DFT results

At the PBEsol level, Ta6V2CrCo3 (Immm, orthorhombic) shows a bulk modulus of 227 GPa.

At the PBEsol level, LaY2TiO (P4/mmm) shows a bulk modulus of 78 GPa.

According to PBEsol, Ge7STe6 (R-3m, rhombohedral) has a bulk modulus of 57 GPa.

According to vdW-DF2, SbAlF6 (R-3) has a bulk modulus of 47 GPa.

According to SevenNet-0 (machine-learned potential), ZnLaNi2As2 (P-3m1, trigonal) has a bulk modulus of 107 GPa.

According to PBEsol, CsBeBr3 (C2/m) has a bulk modulus of 10 GPa.

At the PET-OMAD-S (machine-learned potential) level, SrS2 (I4/mcm) shows a bulk modulus of 51 GPa.

At the PBEsol level, Ag3Al5 (P2/m, monoclinic) shows a bulk modulus of 98 GPa.

According to HSE06, Sr2Au3Pb (R-3m, rhombohedral) has a bulk modulus of 56 GPa.

At the PBEsol level, cubic double perovskite Ba2ZnWO6 shows a bulk modulus of 143 GPa.

At the HSE06+D3(BJ) level, ZrSn2S4Se2 (Cm, monoclinic) shows a bulk modulus of 41 GPa.

According to MACE-MPA-0 (machine-learned potential), Er2PdAg (P4/mmm, tetragonal) has a bulk modulus of 73 GPa.

According to SevenNet-l3i5 (machine-learned potential), CdPbC4N4S4 (C2, monoclinic) has a bulk modulus of 6 GPa.

According to PET-OMAD-S (machine-learned potential), CdHgZn2S4 (P-42m, tetragonal) has a bulk modulus of 67 GPa.

At the PBEsol level, TiCu5 (Cmmm, orthorhombic) shows a bulk modulus of 159 GPa.

At the vdW-DF level, Cd3ZnS3Te (R3m, rhombohedral) shows a bulk modulus of 50 GPa.

At the PET-OMat-S (machine-learned potential) level, InGa2PAs2 (Cm, monoclinic) shows a bulk modulus of 59 GPa.

According to MACE-MPA-0 (machine-learned potential), LiLaAg2P2 (P-3m1, trigonal) has a bulk modulus of 77 GPa.

At the PET-OMAD-S (machine-learned potential) level, Mg6IrRh2 (P-3m1, trigonal) shows a bulk modulus of 82 GPa.

At the PBEsol level, ZrCuZn2 (F-43m, cubic) shows a bulk modulus of 127 GPa.

At the PBEsol level, NiAlSb (F-43m) shows a bulk modulus of 114 GPa.

At the rVV10 level, HfZrS3Te (P3m1, trigonal) shows a bulk modulus of 36 GPa.

At the MACE-MPA-0+D3(BJ) (machine-learned potential) level, Hf2Se4I3Br (P1, triclinic) shows a bulk modulus of 26 GPa.

At the PET-OMat-S (machine-learned potential) level, TiCo4Ge3 (I4/mmm, tetragonal) shows a bulk modulus of 158 GPa.